DFT results

TM run on HfNbRh6 (P4/mmm, No. 123) (remark: doubtful: it includes the strain energy of another functional's geometry) finished: E_mix (ref. NbRh3 and HfRh3, both Pm-3m) = -10.46 meV per atom